{"compound": "CoCp(CO)2 adsorbed on bare Ni(111)", "system": "coverage 1.20 per nm², intact", "method": "r²SCAN+rVV10", "shortest Co-Ni bond length between adsorbate and surface [Å]": 2.44, "shortest C-Ni bond length between adsorbate and surface [Å]": 1.92, "shortest O-Ni bond length between adsorbate and surface [Å]": 2.06, "largest change in d(Co–C) from the free to the adsorbed molecule [Å]": 0.148, "largest change in d(C–O) from the free to the adsorbed molecule [Å]": 0.082, "largest change in d(C–C) from the free to the adsorbed molecule [Å]": -0.017}